First-principles data

As₃CaSrZn₂ (P1̄, #2), neutral Ca antisite on the Sr site (Ca_Sr), 28-atom cell, from the pure elements by GAM (remark: doubtful: it includes the strain energy of another functional's geometry) → defect formation energy 0.1 eV
Rb2TeN2 (C2/c), neutral Rb vacancy, 30-atom cell, from the pure elements by r2SCAN+rVV10 (remark: doubtful: it includes the strain energy of another functional's geometry) → defect formation energy 3.1 eV
AlAs₂Ga₃P₂ (Cmm2, #35), neutral Al antisite on the As site (Al_As), 32-atom cell, from the pure elements by r²SCAN → defect formation energy 3.4 eV
Ga₂SeTe (P6̄m2, #187), neutral Se-site vacancy (V_Se), 32-atom cell, from the pure elements by r2SCAN+D4 (remark: doubtful: it includes the strain energy of another functional's geometry) → defect formation energy 3.3 eV